PBEsol on HSE06 geometries run on ferroelectric orthorhombic hafnia, defect pair of a substitutional Si impurity at the Hf site and a substitutional C impurity at the O site, charge -1, spin 1/2, on the O site with 4 Hf at a mean 2.18 Å, about C1 symmetry, nucleus: Hf with 6 O at 2.04 to 2.25 Å and 1 C at 2.32 Å, 2.32 Å from the atom with the most spin (remark: this charge is never the stable one; the electron may be partly the host's own) finished: spin density integrated over the atom's Voronoi cell = 0.049 electrons